Calculated properties

Within ωB97X-D3(BJ), the gas-phase abstraction reaction of MoCl<sub>5</sub> with GeH<sub>3</sub> to give MoCl<sub>4</sub> and GeH<sub>3</sub>Cl is found to have a Hirshfeld partial charge on the Mo atom of the first product of 0.61 e, an interatomic distance R(Ge-Cl) of the newly created bond in the second product of 2.15 angstrom, a BO_Mayer(Ge–Cl) of the new bond in product 2 of 1.01 and a charge on the germanium centre in the second product by Hirshfeld partitioning of 0.33 e.